First-principles data

Crystal	Symmetry	Theory	Result	experiment
Y4N3	R-3m	r2SCAN	ρ_calc 5.44 g/cm3; E_hull (compound itself excluded from the hull) 20 meV atom⁻¹; cohesive energy Ec 6.07 eV per atom; DOS at the Fermi level 0.22 per eV per atom	-
PbAu3O6	C2/m	r2SCAN	ρ_calc 10.07 g/cm3; E_hull (compound itself excluded from the hull) 50 meV atom⁻¹; cohesive energy Ec 3.41 eV per atom	-
K2SiAs2	Ibam	r2SCAN+rVV10	ρ_calc 2.94 g/cm3; E_hull (compound itself excluded from the hull) -87 meV atom⁻¹; cohesive energy Ec 3.14 eV per atom	-
B2 TiZn	-	r2SCAN	ρ_calc 6.18 g/cm3; cohesive energy Ec 3.31 eV per atom; DOS at the Fermi level 0.226 per eV per atom	-
InSe	I4/mmm	r2SCAN+rVV10	ρ_calc 6.54 g/cm3; E_hull (compound itself excluded from the hull) 39 meV atom⁻¹; cohesive energy Ec 3.29 eV per atom	InSe (rhombohedral, R3m): density 5.53 g/cm³
Li₂(OH)I	Pnma	r2SCAN+rVV10	ρ_calc 2.81 g/cm3; E_hull (compound itself excluded from the hull) -3 meV atom⁻¹; cohesive energy Ec 3.53 eV per atom	-
ordered SnSe₀.₅S₀.₅	P2₁/c	r2SCAN+rVV10	ρ_calc 5.58 g/cm3; E_hull (compound itself excluded from the hull) 3 meV atom⁻¹; cohesive energy Ec 3.67 eV per atom	-
Yb2ZnSe4	Fd-3m	r2SCAN	ρ_calc 6.61 g/cm3; E_hull (compound itself excluded from the hull) 97 meV atom⁻¹; cohesive energy Ec 3.76 eV per atom	-
RbLa₂Ag₃Te₈	P4mm	r2SCAN+rVV10	ρ_calc 6.67 g/cm3; E_hull (compound itself excluded from the hull) 24 meV atom⁻¹; cohesive energy Ec 3.66 eV per atom; DOS at the Fermi level 0.24 per eV per atom	-
Fe₃Co₇	C2/m	r2SCAN	ρ_calc 8.59 g/cm3; E_hull (compound itself excluded from the hull) 16 meV atom⁻¹; cohesive energy Ec 4.81 eV per atom; DOS at the Fermi level 0.70 per eV per atom	-
TmAgTe₂	P-3m1	r2SCAN+rVV10	ρ_calc 7.99 g/cm3; E_hull (compound itself excluded from the hull) 5 meV atom⁻¹	TmAgTe2 (trigonal, CuScS2 type, P3m1): density 7.93 g/cm³ (X-ray)
Zn₃Al₂Se₆	C2	r2SCAN+rVV10	ρ_calc 4.69 g/cm3; E_hull (compound itself excluded from the hull) 15 meV atom⁻¹; cohesive energy Ec 3.51 eV per atom	-
AlGeTe	R-3m	r2SCAN+D4	ρ_calc 4.45 g/cm3; E_hull (compound itself excluded from the hull) -36 meV atom⁻¹	-
Sr₂CuIn₃	Cm	r2SCAN	ρ_calc 5.89 g/cm3; E_hull (compound itself excluded from the hull) 50 meV atom⁻¹; cohesive energy Ec 2.90 eV per atom; DOS at the Fermi level 0.60 per eV per atom	-
CuZn₃InS₅	P1	r2SCAN+rVV10	ρ_calc 4.45 g/cm3; E_hull (compound itself excluded from the hull) 11 meV atom⁻¹; cohesive energy Ec 3.55 eV per atom	-
Gd2Ru2O7	Fd-3m	r2SCAN	ρ_calc 7.79 g/cm3; E_hull (compound itself excluded from the hull) -14 meV atom⁻¹; cohesive energy Ec 6.08 eV per atom	-